DFT results

Na3BaCa2Sb2Bi (Amm2, #38) | DFT-LDA (remark: doubtful: it includes the strain energy of another functional's geometry) | energy of mixing from Na3Ba3Sb2Bi and Na3Ca3Sb2Bi in the P-62m structure 5.347 meV/atom